First-principles data

SnCs2Cl3Br (I4mm), (100) surface plane, 8.2 Å thick; HSE06; electron affinity χ 2.26 eV
Hf5Se6Te4, sheet; HSE06; electron affinity χ 4.70 eV
CaC2-type BaO2, (100) surface plane, 20.8 Å thick; r2SCAN; electron affinity χ 1.35 eV
GaSF, tin incorporated on the gallium sublattice (Sn(Ga)) in a sheet, 1 of 12 replaced; HSE06 (remark: doubtful); electron affinity χ 5.65 eV